[PBEsol] TiSi3TaC5 in P3m1, #156: electronic DOS in a window of about ±0.2 eV centered on the Fermi energy = 0.306 states/eV per atom